Computed values

[PET-MAD-S 1.6 (machine-learned potential)] Ba2GeBi2 [C2/m], Sr substituting for Ba (10-fold site), 1 in 12: energy of substitution = 0.4 eV
[DFT-LDA] AsBa2MgSb, (100) surface slab, about 10 Å thick (on the ordered crystal's own axes): theoretical E_gap = 0.7 eV
[PET-OMat-S (machine-learned potential)] Al4Cu4Ta3W [#8]: enthalpy of formation = -0.2 eV/atom
[GAM] AlGaN4Sc2 [#82], neutral native N interstitial (N_i), 32-atom cell: net spin magnetization integrated over the cell = 1 Bohr magnetons, maximum local spin moment = 0.259 Bohr magnetons
[r2SCAN+SOC] Ca3Rh8In [R3m], Pd substituting for Rh (site 2 of 4), 1 in 32: mean density of states in a window of roughly ±0.4 eV centred on EF = 0.920 states/eV per atom
[HSE] Ti3MoCo2 [P4/mmm]: theoretical E_gap = 0.0 eV
[MACE-MPA-0 (machine-learned potential)] TiPt7 [I4/mmm], (100) surface, 5.8 Å film: E_surf = 2.1 J/m2
[r²SCAN] HgTi [#123], (101) surface plane, 14.4 Å film: E_surf = 1.3 J/m2
[GGA-PBEsol] TmH3 (thulium(III) hydride) [#194], (0001) surface plane, 12.8 Å film (remark: doubtful: the run may have ended in a false, metastable or unconverged electronic or spin state): E_surf = 0.8 J/m2
[EAM (force field)] Au5Cu3Ni [#42]: polycrystalline transverse sound velocity = 1.490 km/s, θD from elastic constants = 204.5 K
[r²SCAN] Nb2Pd [I4/mcm], (100) surface, 6.3 Å film: average nearest-neighbor distance = 2.509 Å, extent of the slab's atomic coordinates along the surface normal = 4.128 Å, minimum interatomic distance = 2.476 Å
[r2SCAN+D3(BJ)] AuBr2Rb3 [#139], Rb-site Ba (Ba_Rb) (next to 4 Au and 2 Br), 1 in 15: theoretical largest energy gap near the Fermi level = 3.018 eV, theoretical highest occupied to lowest unoccupied eigenvalue gap = 0.000 eV